Simulation summary

We ran MVS on Ga<sub>3</sub>BP<sub>4</sub> [I-42m] and found that its average electron effective mass is 0.35 mₑ.

When C<sub>20</sub>H<sub>18</sub> [C2] (+3.6% biaxial strain in the (001) plane) is calculated with rVV10 (remark: doubtful), the average electron effective mass is 3.97 mₑ.

When SrPb2SnTe3S [Pm] (+2% uniaxial strain along [100]) is calculated with DFT-HSE06, the average electron effective mass is 0.34 mₑ.

We ran DFT-r2SCAN on KNaBeGeCl<sub>6</sub> [R3] (+2% biaxial strain in the (0001) plane, other dimensions held) (remark: doubtful) and found that its average electron effective mass is 1.66 mₑ.

When C<sub>5</sub>H<sub>6</sub>IN<sub>3</sub>O<sub>2</sub> [P2<sub>1</sub>2<sub>1</sub>2<sub>1</sub>] is calculated with r2SCAN+D3(BJ), the average electron effective mass is 5.47 mₑ.

When Pb<sub>2</sub>CaB<sub>2</sub>Se<sub>6</sub> [C2/m] is calculated with DFT-PBEsol, the average electron effective mass is 0.25 mₑ.

When K<sub>2</sub>CaBr<sub>4</sub> [I4/mmm] is calculated with DFT-r2SCAN, the average electron effective mass is 0.41 mₑ.

We ran mTASK on orthophosphoric acid [Cm] (at 2 GPa) and found that its average electron effective mass is 0.55 mₑ.

When RaAs<sub>2</sub>O<sub>6</sub> [P-31m] (+1.6% uniaxial strain along [1-100]) is calculated with DFT-HSE06, the average electron effective mass is 0.40 mₑ.

We ran GLLB-SC on strontium metatantalate [P-31m] (-1.2% biaxial strain in the (10-10) plane) (remark: doubtful) and found that its average electron effective mass is 1.93 mₑ.

When zirconium(IV) molybdate [P-3m1] (+1% uniaxial strain along [11-20]) is calculated with r2SCAN+rVV10 (remark: doubtful: the cells may differ in a second way, such as a distortion that only some of them made, so their differences needn't come from the stated change), the average electron effective mass is 1.03 mₑ.

When Ba<sub>2</sub>HfSe<sub>4</sub> [P2<sub>1</sub>/m] (+2.25% shear strain between [100] and [010]) is calculated with DFT-PBEsol, the average electron effective mass is 0.63 mₑ.

When Sc<sub>2</sub>Si<sub>4</sub>O<sub>11</sub> [P-1] (+0.8% uniaxial strain along [100]) is calculated with DFT (LDA), the average electron effective mass is 1.94 mₑ.

We ran DFT-r2SCAN on ordered MgSe<sub>0.5</sub>S<sub>0.5</sub> [P-4m2] and found that its average electron effective mass is 0.27 mₑ.

When BaLi2GeSSe3 [P1] is calculated with LAK, the average electron effective mass is 0.42 mₑ.

When post-perovskite CaPtO<sub>3</sub> (+1.5% shear strain between [100] and [010]) is calculated with DFT (LDA) (remark: doubtful: the differences between the cells may be largely numerical noise or rounding), the average electron effective mass is 1.03 mₑ.

We ran DFT-PBEsol on Ca<sub>2</sub>SeF<sub>2</sub> [P-3m1] and found that its average electron effective mass is 0.55 mₑ.

We ran TASK on Pb<sub>4</sub>Zr<sub>3</sub>O<sub>10</sub> [I4/mmm] and found that its average electron effective mass is 0.48 mₑ.

When C<sub>6</sub>H<sub>6</sub>S<sub>6</sub> [P2<sub>1</sub>/c] (at 4.5 GPa) is calculated with HISS, the average electron effective mass is 1.28 mₑ.

When R-niobia [C2/m] (+1.5% biaxial strain in the (100) plane) is calculated with AM05, the average electron effective mass is 0.70 mₑ. When unstrained Nb2O5 (phase not stated) is measured, the electron mass is 3 m_e (density-of-states).

We ran DFT-HSE06 on UBi<sub>2</sub>O<sub>6</sub> [P-3m1] (+2% biaxial strain in the (0001) plane) and found that its average electron effective mass is 3.56 mₑ.

We ran GLLB-SC on SnCdSeTe [P6<sub>3</sub>mc] (on the lattice of SnZnSeTe) and found that its average electron effective mass is 0.29 mₑ.

We ran DFT-r2SCAN on Ba<sub>2</sub>TlPCl<sub>2</sub> [P-6m2] (+4.5% biaxial strain in the (0001) plane, other dimensions held) and found that its average electron effective mass is 0.43 mₑ.

When Pb<sub>2</sub>Sn<sub>2</sub>HgS<sub>5</sub> [Cm] (+1.5% biaxial strain in the (001) plane, other dimensions held) is calculated with SCAN+rVV10, the average electron effective mass is 0.33 mₑ.